DFT results

compound, case, method, remark, result
w-GaN:Gd with Gd at 16.7% of cation sites, "zero external stress, random alloy modelled by one Ga40Gd8N48 SQS", HSE06, not checked against measurements, lattice constant a 3.300 Å; lattice constant c 5.272 Å
β-Si3N4(0001) with 6.0 NH2 and 6.0 NH per nm², "band of the symmetric N-H stretch of hydrogen-bonded NH2 bonded to Si (one mode per cell) at the reacting site before the step N-MoCl4* + NH3 → N-MoCl3(NH2)* + HCl (earlier: MoCl5 binds at N-H and loses Cl as HCl; one surface proton had also moved), 1.5 nm² cell", r2SCAN+rVV10, -, mean length of the stretching bonds 1.014 Å; Cartesian force constant between the bond's two atoms (along the bond) 40.6 eV/Å²; hydrogen-bond length from H to Cl or N 2.43 Å
the reaction Al(CH3CH(CH2)CH3)2(Me-amd)* → Al(CH3CH(CH2)CH3)2* + Me-amd* on Al-terminated θ-CuAl2(001), "Me-amd: N,N'-dimethylacetamidinate", harmonic transition-state theory on r2SCAN+rVV10//rev-vdW-DF2, "the same calculation in rev-vdW-DF2 missed its lab check on barriers; the path may rise further; only an estimate, as no saddle converged", "log10 of the forward rate constant in s⁻¹ (200 °C) 1.9; log10 of the forward rate constant in s⁻¹ (300 °C) 3.8; log10 of the forward rate constant in s⁻¹ (400 °C) 5.2; log10 of the backward rate constant in s⁻¹ (300 °C, per site at unit coverages) 4.4; log10 of the reaction probability per collision from the gas (300 °C) -0.4"
zinc-blende Si0.5Ge0.5, "germanium–silicon divacancy (V_{Ge}–V_{Si}), an ordered alloy, charge +1, spin 1/2, about Cs symmetry, nucleus: Si with 3 Ge at 2.39 to 2.40 Å, with the most spin", r2SCAN on HSE06 geometries, -, net spin on the atom (in its Voronoi cell) 0.424 electrons
low-density amorphous structure of InGaZnO4 at 4.75 grams per cubic centimetre, "O atom (bonded to 3 In and 1 Zn; 2.44 Å from the defect) at an O vacancy (charge 0; the missing O was bonded to 3 In and 1 Ga; nearest metals In at 1.6 Å, In at 2.2 Å, In at 2.5 Å, Ga at 2.6 Å and Zn at 3.4 Å)", HSE06 on r2SCAN geometries, "such values missed their lab check; a learned potential made the glass; the sign means little, as η is near 1", quadrupole coupling C_Q of ¹⁷O 1.60 MHz
gaseous Hf(OtBu)3, name: tris(tert-butoxo)hafnium, r2SCAN-D4//ωB97X-D3(BJ), not checked against measurements, vertical ionization energy 6.01 eV; adiabatic ionization energy 5.62 eV; vertical electron affinity 0.22 eV; adiabatic electron affinity 0.27 eV; anion vertical detachment energy 0.35 eV
reaction Ta((CH3)3CNH)(NH3)* → Ta((CH3)3CN)(NH3)* + H* on N-terminated ε-TaN(10-11), -, optB88-vdW//rev-vdW-DF2, "the same calculation in rev-vdW-DF2 missed its lab check; the barrier may be too low, as DFT didn't follow the whole path", activation barrier from the adsorbed reactant 0.74 eV
w-AlN:B with B at 4.17% of cation sites, "(0001) epitaxial film, -2% biaxial strain, alloy modeled by one Al46B2N48 SQS, polarization reversal of 48 formula units along the lowest path found without constraints", HSE06 on r2SCAN+rVV10 geometries, -, calculated band gap (at the transition state) 5.46 eV
amorphous InGaZnO_x (In/Ga/Zn molar ratio 3/1/1), "O atom (bonded to 3 In and 1 Ga; 3.56 Å from the defect) at interstitial H (charge -1; as H on metal; nearest metals In at 1.8 Å, Ga at 1.8 Å, In at 3.1 Å, Ga at 3.1 Å and In at 3.4 Å)", r2SCAN, "not checked against measurements; a learned potential made the glass; usually not the lowest form at this charge; without the cell's charged background, about 0.2 eV higher per unit of positive charge; with the core hole its sign may differ", initial-state O 1s binding-energy shift (relative to its element's mean in the defect-free film) 0.30 eV; initial-state O 1s binding-energy shift (relative to the same atom without the defect) -0.48 eV
diamond-cubic Ge, "S–O defect pair (S_{Ge}–O_{i}), at the measured lattice, charge 0, C1 symmetry, local vibrational mode: the 3rd highest of 4, mainly a stretch of Ge-S", PBEsol, -, "harmonic wavenumber (64-site cell, one k-point) 333 cm-1"
interstitial H in amorphous In-Zn oxide (In:Zn = 2:1), 168-atom sample no. 7, HSE06, "a learned potential made the glass; the activation energy is too high, to judge by measurements", long-range migration barrier from the deepest site (charge +1) 1.40 eV
bond scission of adsorbed H2O that gives OH* and H* on rhodium (111), -, harmonic transition-state theory on optB88-vdW//rev-vdW-DF2, the same calculation in rev-vdW-DF2 missed its lab check on barriers, "log10 of the forward rate constant in s⁻¹ (200 °C) 4.1; log10 of the forward rate constant in s⁻¹ (300 °C) 5.5; log10 of the forward rate constant in s⁻¹ (400 °C) 6.5; log10 of the backward rate constant in s⁻¹ (300 °C, per site at unit coverages) 5.8; log10 of the reaction probability per collision from the gas (300 °C) -5.2"